Computed values

DD-PBE0 predicts that interstitial H in amorphous In-Ga-Zn oxide (In:Ga:Zn = 10:1:1) (remark: a learned potential made the glass; not checked against measurements) has a standard deviation across samples of the (+1/-1) charge transition level, using the most stable site for each charge state (hydride only for charge -1) of 0.11 eV.
DFT-r2SCAN gives wurtzite AlN with Mg on 16.7% of the cation sites and Zr on 16.7% of the cation sites (stress-free, one quasi-random Al32Mg8Zr8N48 cell) (remark: the same calculation in r2SCAN+rVV10 missed its lab check) an in-plane optical dielectric constant (perpendicular to c) of 4.91 and an ε<sub>zz</sub>^∞ (z ∥ c) of 5.12.
PBE0-D3(BJ) gives the gas-phase reaction V(SiMe3)4 → V(SiMe3)3 + SiMe3 (remark: not checked against measurements) a reaction enthalpy for bond cleavage at 298 K of 159.1 kJ/mol and a reaction entropy ΔS<sub>r</sub> (298 K, 1 bar) of 165 J/(mol K).
r²SCAN on r²SCAN+rVV10 geometries gives the reaction Si-O + H2S → Si-SH + H-O of one molecule with one Si-O bond in non-crystalline SiO<sub>2</sub> (at one 1.64 Å bond picked for a low transition state, with the attacked Si bonded to 4 O, and the leaving O to 2 Si at an angle of 128° to the bond) (remark: the same calculation in r2SCAN+rVV10 missed its lab check on reaction energies; a learned potential made the glass) a Δ<sub>r</sub>E relative to the infinitely separated molecule and glass, negative if exoergic of 0.52 eV.
RPBE gives N at the asymmetric 60° grain boundary (-9 3 4)/(-5 -1 20) in C11b MoSi2 (lowest arrangement found, 3.32 solute atoms per nm²) (remark: not checked against measurements; the solute changed the boundary's structure) a mean E<sub>seg</sub> per solute atom (vs. most stable site in bulk MoSi<sub>2</sub>, negative = bound) of -3.00 eV.
rev-vdW-DF2 gives the CH<sub>3</sub>CH(C)NCHCNC(CH)CH<sub>2</sub> adsorbate on Ni(111) a q<sub>Bader</sub>(ads) of -1.27 e, an adsorption-induced work function shift Δφ for a surface area of 1.32 nm² per adsorbate of -0.81 eV and a highest unscaled harmonic adsorbate frequency ω<sub>max</sub> of 3024 cm^-1.
DD-RSH-CAM predicts that the point defect Pt<sub>i</sub> in hexagonal lanthanum(III) oxide has a shortest Pt–O bond length, q = +4 of 2.05 Å, a shortest Pt–O bond length, q = +2 of 2.00 Å and a shortest Pt–O bond length, q = 0 of 2.03 Å.
B2GP-PLYP-D3(BJ)//ωB97X-D3(BJ) gives dissociative electron capture by gaseous TiOF to give TiF⁻ and atomic oxygen (remark: not checked against measurements) a reaction threshold energy from thermochemistry at 0 K of 6.03 eV.
DFT (LDA) gives boron- and yttrium-codoped wurtzite AlN, with 4.17% and 4.17% of cation sites occupied, respectively (stress-free, one quasi-random Al44B2Y2N48 cell) (remark: the same calculation in r2SCAN+rVV10 missed its lab check) an in-plane optical dielectric constant (perpendicular to c) of 4.67 and an ε<sub>zz</sub>^∞ (z ∥ c) of 4.85.
r²SCAN ΔSCF on HSE06 geometries gives an N atom (bonded to 3 Si at 1.71 to 1.76 Å; 2.6 Å from the defect's centre; 0.1 Å into the amorphous Si3N4 from the interface) at an N dangling bond (backed by two Si) with O in place of the N (charge 0; 0.6 Å into the amorphous Si3N4 from the interface) in a stack of Si<sub>3</sub>N<sub>4</sub> film on the Si(001) substrate (remark: atoms' shifts narrowly missed their lab check; one small model of the interface) a ΔBE(N 1s) vs. the interior mean of defect-free amorphous Si<sub>3</sub>N<sub>4</sub> of -0.36 eV.
HSE06 on r²SCAN geometries predicts that an O atom (bonded to 3 In and 1 Zn; 3.51 Å from the defect) at interstitial H (charge -1; as a hydroxyl; nearest metals In at 2.6 Å, Zn at 2.6 Å, Ga at 2.7 Å, In at 2.7 Å and In at 2.7 Å) in amorphous InGaZnO<sub>4</sub> (a-InGaZnO<sub>4</sub>) (remark: such values missed their lab check; a learned potential made the glass; metals trap two of the electrons, and in HSE06 such forms are almost never as stable as charge +1) has a ¹⁷O QCC (C_Q) of -2.79 MHz.
transition-state theory on optB88-vdW//r²SCAN+rVV10 gives the reaction [C4H7O]* + MoCl5 → Cl* + [C4H7O]MoCl4* at a full inhibitor layer of butanal (bound by butanal → C4H7O* + ½ H2; 3.8 per nm²) on bare Ru(0001) (1.57 nm² cell, gas at 10 Pa) (remark: not checked against measurements; from a constrained structure, not a true saddle; the rate leaves out the wait in a deeper state, so may be far too fast; the top may be a constrained point on the way into the layer; with estimated vibrations) a log10 of the reverse rate constant in s⁻¹ at 400 °C of -1.5 and a log10 of the reaction probability per surface collision at 400 °C of 0.0.
DFT (LDA) predicts that monoclinic (P21/c) HfO2 with P on 12.5% of the cation sites and compensating vacancies on 3.12% of the cation sites (stress-free, one quasi-random Hf27P4O64 cell) (remark: not checked against measurements) has a one third of the trace of the optical dielectric tensor of 4.64.
RPBE//rev-vdW-DF2 predicts that the reaction Ir(MeCp)(chd)* + O* → Ir(cyclo[C(CH2)CHCHCHCH])(chd)* + OH* on Ir(111) (chd: 1,3-cyclohexadiene) has a transition-state energy relative to the separately adsorbed reactants of 1.07 eV.
rev-vdW-DF2 gives EtOH adsorbed on Mo(110), with half a layer of O in threefold hollows (2×1) (coverage 0.89 per nm², intact) (remark: not checked against measurements) an adsorption energy (negative if bound) of -0.96 eV.
transition-state theory on rev-vdW-DF2//r²SCAN+rVV10 predicts that the reaction O-[C5H13O2Si]* + Hf(NMe2)4 → O-Hf(NMe2)3* + [C5H13O2Si]NMe2* (Hf(NMe2)4 = tetrakis(dimethylamido)hafnium) at a full inhibitor layer of trimethoxy(propyl)silane (bound by Si(nPr)(OMe)3 + H* → SiC5H13O2* + CH4O; 2.5 per nm²), less one molecule per cell, on a-HfO<sub>2</sub> slab with 6.7 surface OH per nm² (1.19 nm² cell, gas at 10 Pa) (remark: not checked against measurements; a by-product's leaving isn't counted; from a constrained structure, not a true saddle; one patch of a glass that a learned potential made; other bonds change too; the product can fall back, so it assumes a further step that takes 1 s; the true top may be higher; with estimated vibrations) has a lg(r<sub>net</sub> / s⁻¹) per site, competing pathways excluded, T = 150 °C of -22.4, a lg(r<sub>net</sub> / s⁻¹) per site, competing pathways excluded, T = 250 °C of -22.1 and a lg(r<sub>net</sub> / s⁻¹) per site, competing pathways excluded, T = 350 °C of -21.9.